DFT (LDA) gives Cs3Au2Cl [Immm] a lowest optical phonon at the zone centre (negative if imaginary) of 23.55 cm⁻¹. DFT-PBEsol gives tetragonal Nb1 Ta3 W2 [P4/mmm] a lowest optical phonon at the zone centre (negative if imaginary) of 65.21 cm⁻¹, a resistivity from phonons at 300 K (in the basal plane) of 10.07 μΩ cm, a resistivity from phonons at 300 K (along c) of 16.41 μΩ cm, an electron-phonon coupling constant λ of 0.596 and an electrons' mean free path at 300 K of 6.175 nm. EAM (force field) predicts that orthorhombic Co2 Ta3 W1 [Fmm2] has a lowest optical phonon at the zone centre (negative if imaginary) of 83.71 cm⁻¹. DFT-PBEsol gives SnSi2CGe2 [I-4m2] a lowest optical phonon at the zone centre (negative if imaginary) of 41.73 cm⁻¹.